compound; symmetry; functional; Reuss bulk modulus at 300 K by PBEsol [GPa]
CsAgCl2; P4/nmm; PBEsol, Reuss's bound at 300 K; 17